Sb solute in IrSi (iridium silicide) (No. 62) (Δμi ≤ 0 and vacancy E_f ≥ 0 as the only bounds on the rich limits, no limits from other compounds) was studied in PBEsol on r2SCAN geometries (remark: not checked against measurements), where its equilibrium interstitial diffusion activation energy Q in the Ir-rich limit, measured from its lowest-energy site equals 5.74 eV and its equilibrium interstitial diffusion activation energy Q in the Si-rich limit, measured from its lowest-energy site equals 4.28 eV.
Within LAK on r2SCAN geometries, a Ga atom (neighbours O at 1.81, 1.93, 1.99 and 2.32 Å; H at 1.68 Å; nearest metal Zn at 3.10 Å; 1.68 Å from the defect) at an O vacancy holding one H (charge 0; as H on metal; the missing O was bonded to 3 Ga; nearest metals Ga at 1.7 Å, Ga at 1.9 Å, Ga at 2.2 Å, Ga at 3.0 Å and Zn at 3.4 Å) in amorphous InGaZnO₄ quenched at 3 K/ps (remark: not checked against measurements; a learned potential made the glass; the isotropic part lacks core polarization; this form is never the stable one in HSE06) is found to have a Fermi contact term of the ⁶⁹Ga nucleus of 454 MHz, a smallest-magnitude principal value of the ⁶⁹Ga hyperfine tensor of 425 MHz, a principal value of A(⁶⁹Ga) with the second-largest magnitude of 426 MHz and a ⁶⁹Ga hyperfine principal value (largest in magnitude) of 510 MHz.
The ligand transfer F* + SiHCl(CH3)2 → H* + SiFCl(CH3)2, which hands H to a top Al atom (originally bonded to 2 O and 2 F) on fluorinated α-Al2O3(0001), with 10.2 F per nm² (1.37 nm² cell) was studied in ωB97M-V//r2SCAN+rVV10 (remark: not checked against measurements; the starting site has a lower form), where its reactant adsorption energy before reaction (negative means binding) equals -0.52 eV, its E_rxn, isolated reactants to isolated products equals 0.22 eV, its reaction energy before product desorption, relative to the separated reactants equals -0.33 eV and its desorption energy of the gaseous reaction product equals 0.55 eV.
The reaction O-H* + InMe3 → O-InMe2* + CH4 (first ligand exchange) on dried amorphous SiO2, with strained, exposed Si and 1.4 free OH per nm² (periodic cell with a 1.45 nm² cross section) was studied in HSE06-D3(BJ)//r2SCAN+rVV10 (remark: not checked against measurements; may bind too strongly, as part of the slab is held; one patch of a glass that a learned potential made), where its E_ads before reaction (negative = bound) equals -0.91 eV.